DFT-r2SCAN gives MgCa2RaSi2O8 (P-3, No. 147) an electron effective mass of 0.40 electron masses.

DFT-r2SCAN predicts that Rb2Li2RhO4 (C2/m) has an electron effective mass of 2.10 electron masses.

DFT-r2SCAN gives CoNa2Se2 (Ibam, No. 72) an electron effective mass of 5.80 electron masses.

DFT-r2SCAN predicts that CsNS2O4F2 (P2_1/c, No. 14) has an electron effective mass of 0.62 electron masses.

r2SCAN+rVV10 gives C9H14O3 (P-1, No. 2) an electron effective mass of 5.20 electron masses.

DFT-r2SCAN predicts that Zr4EuCa3O12 (Pm, No. 6) has an electron effective mass of 0.99 electron masses.

DFT-r2SCAN predicts that Ca3CdC4O12 (R32, No. 155) has an electron effective mass of 0.87 electron masses.

DFT-r2SCAN predicts that ZrAc2P2N6 (R-3m, No. 166) has an electron effective mass of 0.71 electron masses.

DFT-r2SCAN predicts that La4Sr3O9 (Cc, No. 9) has an electron effective mass of 2.60 electron masses.

DFT-r2SCAN gives AlNb3(PO4)6 (R3) an electron effective mass of 6.70 electron masses.

DFT-r2SCAN predicts that CoCa3N3 (P6_3/m, No. 176) has an electron effective mass of 9.80 electron masses.

DFT-r2SCAN gives Ba4Sb2O9 (P6_3/m, No. 176) an electron effective mass of 0.44 electron masses.

r2SCAN+rVV10 predicts that ZrS3 (Cmcm) has an electron effective mass of 0.80 electron masses.

r2SCAN+rVV10 predicts that RbKN2H4 (Pm, No. 6) has an electron effective mass of 0.44 electron masses.

r2SCAN+rVV10 predicts that Ga2Cd3Cl8 (C2/m, No. 12) has an electron effective mass of 0.69 electron masses.

DFT-r2SCAN predicts that CuYSe2 (Pnma, No. 62) has an electron effective mass of 0.79 electron masses.

DFT-r2SCAN predicts that GaAsO3 (R3m, No. 160) has an electron effective mass of 0.38 electron masses.

r2SCAN+U predicts that Ca2CoWO6 (C2/m) has an electron effective mass of 2.10 electron masses.

r2SCAN+rVV10 predicts that C8H6Br4 (P-1, No. 2) has an electron effective mass of 3.60 electron masses.

DFT-r2SCAN predicts that AgRb2F6 (C2/m, No. 12) has an electron effective mass of 6.70 electron masses.

r2SCAN+rVV10 predicts that DyCa3Sb3 (Cc, No. 9) has an electron effective mass of 1.30 electron masses.

r2SCAN+rVV10 predicts that tungstenite (WS2) (P6_3/mmc, No. 194) has an electron effective mass of 0.56 electron masses.

r2SCAN+rVV10 predicts that Bi2KCs2Br9 (P-3m1, No. 164) has an electron effective mass of 0.41 electron masses.

DFT-r2SCAN predicts that TiCu2Rb2S4 (P4_2/mcm, No. 132) has an electron effective mass of 1.20 electron masses.